Simulation summary

HSE06-D3(BJ)//r2SCAN+rVV10 predicts that the etch step (*O)2SiF2 + Cl(g) → (*O)SiClF2 + *O• (Cl• breaking the Si-O back bond, from the Si side; once the site has reacted with 1 HF) on α-cristobalite SiO2(101) with 4.9 F per nm² (1.63 nm² cell) (remark: this method missed its lab check on barriers; semilocal DFT tends to lower or remove radicals' barriers; without the halogen atom's spin-orbit coupling) has a ΔE$_{TS}$ (relative to the separated reactants) of 1.49 eV.